DFT-r2SCAN predicts that the (100) Ba1 O3 Sc1 surface (Pm-3m) has a specific surface energy of 0.92 J m⁻².
DFT-r2SCAN predicts that the (112) Co1 Pd7 surface (I4/mmm) has a specific surface energy of 1.72 J m⁻².
DFT-r2SCAN gives the (001) Ba3 Lu2 O6 surface (I4/mmm) a specific surface energy of 0.70 J m⁻².
DFT-r2SCAN predicts that the (10-12) surface of 6H-BaTcO3 (P63/mmc) (remark: perhaps lowered by a distortion) has a specific surface energy of 1.37 J m⁻².
DFT-r2SCAN gives the (001) Cu2 S1 Se2 Sn1 surface (Cmc2_1) a specific surface energy of 0.29 J m⁻².
DFT-r2SCAN gives the (105) Ge2 Pt1 Sm1 surface (Immm) a specific surface energy of 1.03 J m⁻².
DFT-r2SCAN gives the (0001) surface of CoRu7 (P-6m2) a specific surface energy of 2.68 J m⁻².
r2SCAN+rVV10 gives the (110) Bi1 Ca3 P1 surface (Pm-3m) a specific surface energy of 0.54 J m⁻².
DFT-r2SCAN predicts that the (101) Al3 Mn1 surface (P4_2/mnm) has a specific surface energy of 1.47 J m⁻².
DFT-r2SCAN predicts that the (20-21) surface of TiMnSn4 (P6222) has a specific surface energy of 0.83 J m⁻².
DFT-r2SCAN predicts that the (131) Sn2 Sr1 Zn1 surface (Cmcm) has a specific surface energy of 0.50 J m⁻².
r2SCAN+rVV10 predicts that the (102) surface of AgTaF6 (P42/mcm) has a specific surface energy of 0.25 J m⁻².
r2SCAN+U gives the (01-15) surface of Mn2FeTaO6 (R3) a specific surface energy of 1.25 J m⁻².
DFT-r2SCAN gives the (111) C1 Ni1 Th2 surface (Cmcm) (spin-paired calculation) a specific surface energy of 1.07 J m⁻².
r2SCAN+rVV10 predicts that the (11-1) As2 Na8 Se1 surface (C2/m) (remark: perhaps lowered by a distortion) has a specific surface energy of 0.36 J m⁻².
DFT-r2SCAN gives the (101) Co1 H5 Mg2 surface (I4mm) (spin-paired calculation) a specific surface energy of 0.61 J m⁻².
DFT-r2SCAN gives the (001) orthorhombic SrH2 surface a specific surface energy of 0.61 J m⁻².
DFT-r2SCAN predicts that the (331) Ir7 Mo1 surface (Fm-3m) has a specific surface energy of 2.99 J m⁻².
DFT-r2SCAN gives the (102) Ca1 Li1 P1 surface (Pnma) a specific surface energy of 0.91 J m⁻².
DFT-r2SCAN gives the (10-11) Co1 Fe3 surface (P-6m2) a specific surface energy of 2.11 J m⁻².
DFT-r2SCAN predicts that the (110) Se3 Te1 Zn4 surface (I-42m) has a specific surface energy of 0.38 J m⁻².
DFT-r2SCAN predicts that the (111) Au1 Ba2 Bi1 surface (Fm-3m) has a specific surface energy of 0.42 J m⁻².
DFT-r2SCAN predicts that the (132) surface of Pt2HfSi (Cmcm) has a specific surface energy of 1.94 J m⁻².
DFT-r2SCAN predicts that the (10-10) Ca1 Ni2 Zn3 surface (P6/mmm) (spin-paired calculation) has a specific surface energy of 1.29 J m⁻².